Simulation summary

Measurements on RuSb2 (Pnnm) find a density of 9.18 g/cm³ (loellingite, 298 K). DFT-r2SCAN predicts that marcasite-type RuSb2 (Pnnm) has a density of 8.87 g cm⁻³, a decomposition energy (negative if stable) of -139 meV atom⁻¹ and a cohesion energy of 4.08 eV atom⁻¹.

DFT-r2SCAN predicts that Li3TcO4 (Cmmm) has a magnetic moment per atom of 0.0 Bohr magnetons per atom.

r2SCAN+U predicts that Cs2Co2O5 (I213) has a density of 4.27 g cm⁻³ and a decomposition energy (negative if stable) of 110 meV atom⁻¹.

DFT-r2SCAN gives MoAu2 (Immm) a volume per atom of 17 Å³/atom.